Relaxed structures from a DFT study of the gas-phase oxidative addition Ir(C2H4)Cp + HBr → IrH(C2H4)CpBr

They can include metastable forms and fragments. Learned potentials proposed many of the starting structures.

A free molecule (1 Br, 7 C, 10 H and 1 Ir atoms, singlet), relaxed in ωB97X-D3(BJ):
19
pbc="F F F"
Ir 0.458 -0.307 -0.064
Br 1.316 -2.614 0.168
C 0.342 -0.41 -2.204
H 0.215 0.584 -2.644
H 1.165 -0.998 -2.618
C -0.763 -1.09 -1.641
H -1.744 -0.604 -1.627
H -0.779 -2.182 -1.625
C -0.81 1.404 0.432
H -1.361 1.987 -0.306
C -1.338 0.309 1.213
H -2.338 -0.115 1.134
C -0.307 -0.148 2.063
H -0.362 -1.013 2.723
C 0.865 0.659 1.853
H 1.807 0.565 2.389
C 0.533 1.651 0.861
H 1.183 2.447 0.501
H 1.919 -0.125 -0.609

The reactants' complex (1 Br, 7 C, 10 H and 1 Ir atoms, singlet), relaxed in ωB97X-D3(BJ):
19
pbc="F F F"
Ir -0.357 0.045 0.026
C -0.685 -0.284 -2.005
H -1.613 -0.805 -2.278
H 0.187 -0.68 -2.539
C -0.746 1.135 -1.708
H -1.718 1.642 -1.762
H 0.083 1.78 -2.021
C 1.348 -1.225 0.679
H 1.607 -2.187 0.24
C 1.747 0.079 0.182
H 2.418 0.263 -0.656
C 1.262 1.081 1.115
H 1.446 2.153 1.058
C 0.487 0.411 2.091
H -0.044 0.878 2.919
C 0.538 -1.01 1.818
H 0.045 -1.783 2.408
Br -2.807 -0.082 0.401
H -3.198 -1.412 0.034
